Calculated properties

pristine rhodium (111) substrate, surface Rh atom (bonded to H and 9 Rh; level with the adsorbate-free surface's top heavy atom; one of 4 alike) beside reacted H2S (split into S (on Rh) and 2 × H (on Rh)), surface coverage 1.01 nm⁻²; r2SCAN on r2SCAN+rVV10 geometries (remark: other products may be lower); Rh Bader charge (ground state) 0.00 e; Bader atomic charge q(Rh) in the core-hole final state, hole charge counted -0.12 e